Calculated properties

Task: estimate the HISS result for the (100) facet of Sc4CS3 (space group No. 139) (10.1 Å film).
Answer: work function 2.51 eV

Q: What does HSE06 give for BeZn2Hg2Te5 (space group No. 1)?
A: The energy of mixing from BeZn4Te5 and BeHg4Te5 in the I-4 structure is 4.034 meV/atom.

Q: What does r2SCAN+D3(BJ) give for Y at the In position (site 2 of 2) in ε-indium monoselenide (1 in 16)?
A: The substitution energy is -1.46 eV.

Q: What does MACE-MPA-0 (machine-learned potential) give for the (11-20) facet of NiAs-type scandium monotelluride (10.1 Å film)?
A: The surface energy is 0.67 J/m2.

Task: estimate the r²SCAN result for a neutral Pt vacancy (10-fold site) in HfPt2NiSi4 (space group No. 6) (32-atom cell) (remark: doubtful: the cell isn't fully relaxed).
Answer: density of states within about 0.4 eV of the Fermi level 0.365 states/eV per atom

Task: estimate the r2SCAN+SOC result for the (100) facet of BaRh2GaAs (space group No. 107) (4.2 Å film) (remark: doubtful: it includes the strain energy of another functional's geometry).
Answer: surface energy 1.16 J/m2

Q: What does PBEsol give for the (100) surface of Ti2VGe2 (space group P4/mbm) (6.5 Å film)?
A: The net moment is 0.40 μB/atom.

Q: What does PBEsol give for Zn4SeSTe2 (space group I-4)?
A: The density is 5.401 g/cm³, the mean distance to the nearest neighbour is 2.427 Å, the lattice constant a is 5.785 Å, the lattice constant c is 11.53 Å, the mean distance from Se to its 4 nearest neighbours is 2.453 Å and the mean distance from S to its 4 nearest neighbours is 2.346 Å.

Q: What does MS1 give for the (010) surface of BaCuCrTe3 (space group P21/m) (10.5 Å film)?
A: The work function is 3.93 eV.

Task: estimate the r²SCAN result for Y substituting for La in La2NiAl4Ge2 (space group I4/mmm) (1 in 8).
Answer: substitution energy -0.08 eV

Task: estimate the GW (G0W0 from r2SCAN) result for a 2D sheet of rhombohedral tungsten disulfide (2 layers).
Answer: computed smallest direct gap 2.598 eV
Experiment gives bulk WS2 (3R, R3m) a smallest direct gap of 2.06 eV (77 K, A exciton transition energy, exciton binding not added).

Q: What does OFR2 give for Pd at the Al position in Zr3AlC2 MAX phase (1 in 6) (remark: doubtful: it includes the strain energy of another functional's geometry)?
A: The substitution energy is 0.12 eV.